Simulation summary

Cd6Si2As5I5 in C2
functional: HSE
calculated band gap: 1.83 eV

ordered Hf0.5Zr0.5O2 in I-4m2
functional: r²SCAN
calculated band gap: 4.64 eV